DFT results

Crystal & System & Theory & Remark & Result \\
\hline
one Ne atom on defective freestanding ML 1H-MoTe2 (single Te vacancy in the top plane) & physisorbed at its equilibrium site on the upper side & r2SCAN+rVV10 & - & height above the mid-plane of the sheet 3.81 Å; radial distance from the surface normal through the defect centre 0.02 Å; Bader charge on Ne -0.03 e; shortest guest–sheet Ne–Te distance 3.88 Å; largest sheet-atom displacement 0.01 Å; net spin moment 0.00 Bohr magnetons \\
amorphous Ga2O3 & O atom (neighbours Ga at 1.81 Å (which has 4 O), Ga at 1.84 Å (4 O), Ga at 1.95 Å (4 O)), defect-free, quenched sample 7, 1 eV broadening, energy scale calibrated to ZnO's measured peak & r2SCAN with a full core hole & such values missed their lab check; a learned potential made the glass & O K-edge absorption threshold (taken at a cross-section of 0.25 Mb) 533.16 eV; centroid energy of the O K-edge absorption spectrum between 528 and 548 eV 538.95 eV; O K-edge XANES peak energy (peak 1 of 3) 534.6 eV; energy of the 2nd of 3 maxima in the oxygen K-edge X-ray absorption spectrum 536.0 eV; O K-edge XAS peak energy E_peak (3rd of 3) 539.1 eV \\
(101)-oriented alpha-cristobalite SiO2 with a silanol number of 4.9 OH/nm2 (all single silanols) & reaction O-H* + SnBr4 → O-SnBr3* + HBr (first ligand exchange), computational cell spanning 1.63 nm^2 & HSE06-D3(BJ)//r2SCAN+rVV10 & - & theoretical pre-reaction bandgap of the thin slab with surface states included 7.75 eV; E_HOMO − E_vac of the slab before the reaction step -9.20 eV; lowest unoccupied energy level of the starting slab with respect to vacuum -1.44 eV; theoretical band gap of the thin slab after the reaction step (surface states included, any gas-phase product removed) 4.88 eV; E_HOMO − E_vac of the slab after the reaction step with any gaseous product removed -8.56 eV; energy of the slab's lowest unoccupied state relative to the vacuum level after reaction and removal of any gas-phase product -3.69 eV \\
V adatom on free-standing 1L 1H-MoTe2 with one top-face Te atom exchanged for O & - & rev-vdW-DF2 on r2SCAN+rVV10 geometries & not checked against measurements; a trap on the path costs more to leave; from below, a trap on the path costs more to leave & Eb(top→bottom) through the sheet, referenced to the landing site 1.25 eV; bottom-to-top penetration barrier (Eb) from the as-landed adsorbed state 0.57 eV \\